DFT results

- CaMgCd$_2$Cl$_8$ [No. 10], +1.12% shear strain between [010] and [100]: optB88-vdW (remark: doubtful) direction-averaged hole mass m$_h$ (harmonic mean) 1.367 mₑ
- zinc-blende InP [F-43m]: HSE06@PBE computed VBM–CBM gap 1.24 eV; vs experiment: band gap = 1.29 eV (298 K)
- NbSnS$_2$ [No. 194], at 6 GPa: rSCAN mean density of states in a window of roughly ±0.2 eV centred on E$_F$ 0.288 states/eV per atom
- NbS$_2$Cl$_2$ [No. 12]: PBE direction-averaged hole mass m$_h$ (harmonic mean) 2.275 mₑ